Simulation summary

Sc-Pd-Au-In compound ScPdAuIn (#216) | r2SCAN meta-GGA | volume-specific absorption cross-section σ_abs/V of a small sphere in H₂O (400–700 nm): 24 μm²/μm³ | volume-specific absorption cross-section σ_abs/V of a small sphere in H₂O (700–1350 nm): 4.4 μm²/μm³
Nb2RhPt6 (C2/m) | r2SCAN meta-GGA | volume-specific absorption cross-section σ_abs/V of a small sphere in H₂O (400–700 nm): 8.2 μm²/μm³ | volume-specific absorption cross-section σ_abs/V of a small sphere in H₂O (700–1350 nm): 2.9 μm²/μm³
sodium americium sulfide NaAmS₂ (#166) | r2SCAN meta-GGA | volume-specific absorption cross-section σ_abs/V of a small sphere in H₂O (400–700 nm): 8.6 μm²/μm³ | volume-specific absorption cross-section σ_abs/V of a small sphere in H₂O (700–1350 nm): 3.6 μm²/μm³
ScTiAu4Ga2 (P4/mmm) | r2SCAN meta-GGA | volume-specific absorption cross-section σ_abs/V of a small sphere in H₂O (400–700 nm): 18 μm²/μm³ | volume-specific absorption cross-section σ_abs/V of a small sphere in H₂O (700–1350 nm): 3.8 μm²/μm³
CaHfAsP (#160) | r2SCAN meta-GGA | volume-specific absorption cross-section σ_abs/V of a small sphere in H₂O (400–700 nm): 17 μm²/μm³ | volume-specific absorption cross-section σ_abs/V of a small sphere in H₂O (700–1350 nm): 3.2 μm²/μm³
calcium nickel boride CaNi₂B (#180) | r2SCAN meta-GGA | volume-specific absorption cross-section σ_abs/V of a small sphere in H₂O (400–700 nm): 20 μm²/μm³ | volume-specific absorption cross-section σ_abs/V of a small sphere in H₂O (700–1350 nm): 4.5 μm²/μm³
C15 LuAl₂ | r2SCAN meta-GGA | volume-specific absorption cross-section σ_abs/V of a small sphere in H₂O (400–700 nm): 11 μm²/μm³ | volume-specific absorption cross-section σ_abs/V of a small sphere in H₂O (700–1350 nm): 3.9 μm²/μm³
BaCu6Al12 (R-3m) | r2SCAN meta-GGA | volume-specific absorption cross-section σ_abs/V of a small sphere in H₂O (400–700 nm): 9.5 μm²/μm³ | volume-specific absorption cross-section σ_abs/V of a small sphere in H₂O (700–1350 nm): 2.9 μm²/μm³
V-Fe-Co compound VFe₂Co (#123) | r2SCAN meta-GGA | volume-specific absorption cross-section σ_abs/V of a small sphere in H₂O (400–700 nm): 8.8 μm²/μm³ | volume-specific absorption cross-section σ_abs/V of a small sphere in H₂O (700–1350 nm): 5.3 μm²/μm³
VOSe (#156) | r2SCAN+rVV10 | volume-specific absorption cross-section σ_abs/V of a small sphere in H₂O (400–700 nm): 16 μm²/μm³ | volume-specific absorption cross-section σ_abs/V of a small sphere in H₂O (700–1350 nm): 6.2 μm²/μm³
strontium platinum germanide Sr₂PtGe₂ (#12) | r2SCAN meta-GGA | volume-specific absorption cross-section σ_abs/V of a small sphere in H₂O (400–700 nm): 22 μm²/μm³ | volume-specific absorption cross-section σ_abs/V of a small sphere in H₂O (700–1350 nm): 7.8 μm²/μm³
lanthanum niobium silicide La₂Nb₃Si₄ (#14) | r2SCAN meta-GGA | volume-specific absorption cross-section σ_abs/V of a small sphere in H₂O (400–700 nm): 13 μm²/μm³ | volume-specific absorption cross-section σ_abs/V of a small sphere in H₂O (700–1350 nm): 4.9 μm²/μm³
palladium copper germanide Pd₅CuGe (#15) | r2SCAN meta-GGA | volume-specific absorption cross-section σ_abs/V of a small sphere in H₂O (400–700 nm): 18 μm²/μm³ | volume-specific absorption cross-section σ_abs/V of a small sphere in H₂O (700–1350 nm): 4.4 μm²/μm³
Ba-Ag-Au compound BaAg₂Au₄ (#139) | r2SCAN meta-GGA | volume-specific absorption cross-section σ_abs/V of a small sphere in H₂O (400–700 nm): 26 μm²/μm³ | volume-specific absorption cross-section σ_abs/V of a small sphere in H₂O (700–1350 nm): 5.5 μm²/μm³
Nb-Mo-Sn compound Nb₁₂MoSn₃ (#47) | r2SCAN meta-GGA | volume-specific absorption cross-section σ_abs/V of a small sphere in H₂O (400–700 nm): 12 μm²/μm³ | volume-specific absorption cross-section σ_abs/V of a small sphere in H₂O (700–1350 nm): 3.4 μm²/μm³
CsCl-type LaTl (#221) | r2SCAN meta-GGA | volume-specific absorption cross-section σ_abs/V of a small sphere in H₂O (400–700 nm): 22 μm²/μm³ | volume-specific absorption cross-section σ_abs/V of a small sphere in H₂O (700–1350 nm): 4.3 μm²/μm³
Ti-Fe-Rh-Zn compound TiFeRh₄Zn₂ (#123) | r2SCAN meta-GGA | volume-specific absorption cross-section σ_abs/V of a small sphere in H₂O (400–700 nm): 8.6 μm²/μm³ | volume-specific absorption cross-section σ_abs/V of a small sphere in H₂O (700–1350 nm): 3.4 μm²/μm³
Cu6Au5Si (Immm) | r2SCAN meta-GGA | volume-specific absorption cross-section σ_abs/V of a small sphere in H₂O (400–700 nm): 25 μm²/μm³ | volume-specific absorption cross-section σ_abs/V of a small sphere in H₂O (700–1350 nm): 2.4 μm²/μm³
Sr-Ga-Bi compound SrGa₂Bi (#11) | r2SCAN+rVV10 | volume-specific absorption cross-section σ_abs/V of a small sphere in H₂O (400–700 nm): 15 μm²/μm³ | volume-specific absorption cross-section σ_abs/V of a small sphere in H₂O (700–1350 nm): 6.5 μm²/μm³
Co2CrAl (Fm-3m) | r2SCAN meta-GGA | volume-specific absorption cross-section σ_abs/V of a small sphere in H₂O (400–700 nm): 5.8 μm²/μm³ | volume-specific absorption cross-section σ_abs/V of a small sphere in H₂O (700–1350 nm): 4.8 μm²/μm³
La-Pt-Ag-Sn compound LaPtAgSn₂ (#129) | r2SCAN meta-GGA | volume-specific absorption cross-section σ_abs/V of a small sphere in H₂O (400–700 nm): 18 μm²/μm³ | volume-specific absorption cross-section σ_abs/V of a small sphere in H₂O (700–1350 nm): 8.0 μm²/μm³
Ru-Nb-In compound Ru₂NbIn (#225) | r2SCAN meta-GGA | volume-specific absorption cross-section σ_abs/V of a small sphere in H₂O (400–700 nm): 4.6 μm²/μm³ | volume-specific absorption cross-section σ_abs/V of a small sphere in H₂O (700–1350 nm): 1.6 μm²/μm³
Hf₄SiC₂S (#187) | r2SCAN meta-GGA | volume-specific absorption cross-section σ_abs/V of a small sphere in H₂O (400–700 nm): 17 μm²/μm³ | volume-specific absorption cross-section σ_abs/V of a small sphere in H₂O (700–1350 nm): 5.2 μm²/μm³
zirconium rhodium germanide Zr₄Rh₇Ge₆ (#229) | r2SCAN meta-GGA | volume-specific absorption cross-section σ_abs/V of a small sphere in H₂O (400–700 nm): 11 μm²/μm³ | volume-specific absorption cross-section σ_abs/V of a small sphere in H₂O (700–1350 nm): 2.6 μm²/μm³
Ba-La-Zn compound BaLa₂Zn₃ (#123) | r2SCAN meta-GGA | volume-specific absorption cross-section σ_abs/V of a small sphere in H₂O (400–700 nm): 24 μm²/μm³ | volume-specific absorption cross-section σ_abs/V of a small sphere in H₂O (700–1350 nm): 5.8 μm²/μm³
Pt-Ag-Sn compound PtAgSn₂ (#164) | r2SCAN meta-GGA | volume-specific absorption cross-section σ_abs/V of a small sphere in H₂O (400–700 nm): 18 μm²/μm³ | volume-specific absorption cross-section σ_abs/V of a small sphere in H₂O (700–1350 nm): 3.8 μm²/μm³
Ag-Al compound AgAl₆ (#148) | r2SCAN meta-GGA | volume-specific absorption cross-section σ_abs/V of a small sphere in H₂O (400–700 nm): 4.7 μm²/μm³ | volume-specific absorption cross-section σ_abs/V of a small sphere in H₂O (700–1350 nm): 1.2 μm²/μm³
Ag-Au-Bi compound AgAu₂Bi (#123) | r2SCAN meta-GGA | volume-specific absorption cross-section σ_abs/V of a small sphere in H₂O (400–700 nm): 13 μm²/μm³ | volume-specific absorption cross-section σ_abs/V of a small sphere in H₂O (700–1350 nm): 4.1 μm²/μm³
Zr-Ni-Rh-Al compound Zr₃NiRh₂Al₃ (#189) | r2SCAN meta-GGA | volume-specific absorption cross-section σ_abs/V of a small sphere in H₂O (400–700 nm): 13 μm²/μm³ | volume-specific absorption cross-section σ_abs/V of a small sphere in H₂O (700–1350 nm): 4.0 μm²/μm³
tetragonal SnP | r2SCAN meta-GGA | volume-specific absorption cross-section σ_abs/V of a small sphere in H₂O (400–700 nm): 7.6 μm²/μm³ | volume-specific absorption cross-section σ_abs/V of a small sphere in H₂O (700–1350 nm): 5.9 μm²/μm³
NaCl-type GdBi | r2SCAN+rVV10 | volume-specific absorption cross-section σ_abs/V of a small sphere in H₂O (400–700 nm): 12 μm²/μm³ | volume-specific absorption cross-section σ_abs/V of a small sphere in H₂O (700–1350 nm): 4.4 μm²/μm³
iron indium oxide Fe₂In₂O₇ (#227) | r2SCAN+U | volume-specific absorption cross-section σ_abs/V of a small sphere in H₂O (400–700 nm): 12 μm²/μm³ | volume-specific absorption cross-section σ_abs/V of a small sphere in H₂O (700–1350 nm): 11 μm²/μm³